Calculated properties

At the N12-SX level, CdPb4Se5 in I4/m shows a calculated minimum direct band gap of 1.440 eV.
According to PET-OMat-S (machine-learned potential), IrCoCu2Al4 in Cmm2 has an arithmetic mean of the Voigt and Reuss shear moduli of 82.62 GPa, a VRH-averaged elastic modulus E of 210.8 GPa, a ν (Hill average) of 0.276, a longitudinal sound velocity vl (polycrystalline) of 5.887 km/s, a polycrystalline shear wave velocity of 3.277 km/s and a θD from elastic constants of 460.7 K.
According to SOGGA, CoSn in P63/mmc has an E_f of -0.1 eV atom⁻¹. Measurements on CoSn (P6/mmm) find a formation enthalpy of -7 kcal/mol (298 K).
At the PET-OMat-S (machine-learned potential) level, CuPPtS2 in Cmc21 shows a lowest optical phonon frequency at Γ (imaginary shown as negative) of 82.77 cm^-1.